Calculated properties

formula  space group  functional  remark  electronic density of states near the Fermi level (within about 0.4 eV) [states/eV per atom]
PtPd2Te4Se2  Cm  TM  doubtful: the average over energy may be far from the value at the Fermi level itself, and can even change the other way  0.403